Simulation summary

formula & case & functional & remark & result \\
\hline
amorphous WO3 slab with a surface OH density of 4.1 per nm², modeling the native oxide on tungsten & acetic acid adsorbed, 1.46 nm² supercell, gas pressure 10 Pa & transition-state theory on rev-vdW-DF2//r2SCAN+rVV10 & not checked against measurements; one patch of a glass that a learned potential made & common logarithm of the fraction of sites occupied by the intact molecule at equilibrium at 250 °C, disregarding reactions -4.1 \\
bare tungsten(110) & pentakis(dimethylamido)tantalum adsorbed on a full inhibitor layer of butanethiol (bound by BuSH → C4H9* + S* + ½ H2; 2.7 per nm²), less one molecule per cell,, 1.48 nm² supercell, gas pressure 10 Pa & transition-state theory on optB88-vdW//r2SCAN+rVV10 & not checked against measurements; the inhibitors move aside, over an unknown barrier; with estimated vibrations & common logarithm of the fraction of sites occupied by the intact molecule at equilibrium at 250 °C, disregarding reactions -2.7 \\
amorphous SiO2 with 4.1×10¹⁴ OH/cm² & HfCl4 adsorbed on a full inhibitor layer of 2,2,6,6-tetramethyl-3,5-heptanedione (enol) (bound by Hthd + OH* → C11H19O2* + H2O; 1.4 per nm²), 1.45 nm² supercell, gas pressure 10 Pa & transition-state theory on HSE06-D3(BJ)//r2SCAN+rVV10 & not checked against measurements; one patch of a glass that a learned potential made; the reference layer relaxed to a lower form; the slab has a lower form; with estimated vibrations & common logarithm of the fraction of sites occupied by the intact molecule at equilibrium at 250 °C, disregarding reactions -3.8 \\
bare ruthenium(0001) & MoCl5 adsorbed on a full inhibitor layer of pyridine (bound by pyridine → pyridine*; 2.5 per nm²), less one molecule per cell,, 1.57 nm² supercell, gas pressure 10 Pa & transition-state theory on rev-vdW-DF2//r2SCAN+rVV10 & not checked against measurements; with estimated vibrations & common logarithm of the fraction of sites occupied by the intact molecule at equilibrium at 400 °C, disregarding reactions 0.0 \\
bare molybdenum(110) & bis(ethylcyclopentadienyl)ruthenium adsorbed on a full inhibitor layer of trimethoxy(propyl)silane (bound by Si(nPr)(OMe)3 → SiC5H13O2* + CH2O* + ½ H2; 2.0 per nm²), less one molecule per cell,, 1.54 nm² supercell, gas pressure 10 Pa & transition-state theory on optB88-vdW//r2SCAN+rVV10 & not checked against measurements; with estimated vibrations & common logarithm of the fraction of sites occupied by the intact molecule at equilibrium at 250 °C, disregarding reactions 0.0 \\
amorphous HfO2 with 6.7 OH per nm² & dimethylbis(methylcyclopentadienyl)hafnium adsorbed on a full inhibitor layer of (dimethylamino)trimethylsilane (bound by SiMe3(NMe2) + H* → SiC3H9* + C2H7N; 2.5 per nm²), less one molecule per cell,, 1.19 nm² cell, gas at 10 Pa & transition-state theory on optB88-vdW//r2SCAN+rVV10 & not checked against measurements; one patch of a glass that a learned potential made; with estimated vibrations & common logarithm of the fraction of sites occupied by the intact molecule at equilibrium at 250 °C, disregarding reactions -2.6 \\
bare copper(111) & tetrakis(dimethylamido)hafnium adsorbed on a full inhibitor layer of ethanethiol (bound by EtSH → C2H5S* + ½ H2; 6.1 per nm²), less one molecule per cell,, 1.48 nm² supercell, gas pressure 10 Pa & transition-state theory on rev-vdW-DF2//r2SCAN+rVV10 & not checked against measurements; with estimated vibrations & common logarithm of the fraction of sites occupied by the intact molecule at equilibrium at 250 °C, disregarding reactions -10.0 \\
TiN (100), bare & tetrakis(dimethylamido)molybdenum adsorbed on a full inhibitor layer of acetic acid (bound by AcOH → C2H3O2* + ½ H2; 5.6 per nm²), 1.78 nm² supercell, gas pressure 10 Pa & transition-state theory on optB88-vdW//r2SCAN+rVV10 & not checked against measurements; its electronic state is in doubt; with estimated vibrations & common logarithm of the fraction of sites occupied by the intact molecule at equilibrium at 250 °C, disregarding reactions -8.5 \\
amorphous Si3N4 with 4.3 NH2 and 4.3 NH per 100 Å² of surface & HfCl4 adsorbed on a full inhibitor layer of 1,2,4-triazole (bound by triazole + NH2* → C2H2N3* + NH3; 3.4 per nm²), less one molecule per cell,, 1.16 nm² supercell, gas pressure 10 Pa & transition-state theory on r2SCAN+rVV10 & not checked against measurements; one patch of a glass that a learned potential made; the slab has a lower form; with estimated vibrations & common logarithm of the fraction of sites occupied by the intact molecule at equilibrium at 250 °C, disregarding reactions 0.0 \\
hydroxylated m-ZrO2(-111) with 4.5 bridging OH/nm² & ethanol adsorbed, 1.33 nm² supercell, gas pressure 10 Pa & transition-state theory on r2SCAN+rVV10 & not checked against measurements; includes a rearrangement of the surface & common logarithm of the fraction of sites occupied by the intact molecule at equilibrium at 250 °C, disregarding reactions -0.3 \\
amorphous TiO2 with 4.1×10¹⁴ OH/cm² & bis(dimethylamino)dimethylsilane adsorbed, 1.46 nm² supercell, gas pressure 10 Pa & transition-state theory on r2SCAN+rVV10 & not checked against measurements; one patch of a glass that a learned potential made & common logarithm of the fraction of sites occupied by the intact molecule at equilibrium at 250 °C, disregarding reactions -4.6 \\
amorphous Ta2O5 with 4.7×10¹⁴ OH/cm² & H2 adsorbed on a full inhibitor layer of acetylacetone (enol) (bound by Hacac + OH* → C5H7O2* + H2O; 3.1 per nm²), 1.27 nm² supercell, gas pressure 10 Pa & transition-state theory on HSE06-D3(BJ)//r2SCAN+rVV10 & r2SCAN+rVV10 missed its lab check on layers' densities and losses; one patch of a glass that a learned potential made; the slab has a lower form & common logarithm of the fraction of sites occupied by the intact molecule at equilibrium at 250 °C, disregarding reactions -7.1 \\
amorphous Al2O3 with 7.2 OH per nm² & tetrakis(dimethylamido)hafnium adsorbed on a full inhibitor layer of ethanol (bound by EtOH + OH* → C2H5O* + H2O; 5.4 per nm²), 1.11 nm² cell, gas at 10 Pa & transition-state theory on optB88-vdW//r2SCAN+rVV10 & not checked against measurements; one patch of a glass that a learned potential made; the slab has a lower form; with estimated vibrations & common logarithm of the fraction of sites occupied by the intact molecule at equilibrium at 250 °C, disregarding reactions -5.9 \\
bare platinum(111) & Mo(C6H6)2 adsorbed, 1.07 nm² supercell, gas pressure 10 Pa & transition-state theory on r2SCAN+rVV10 & crowded by its periodic images; its electronic state is in doubt; the adsorbed molecule has a nearly broken bond & common logarithm of the fraction of sites occupied by the intact molecule at equilibrium at 250 °C, disregarding reactions 0.0 \\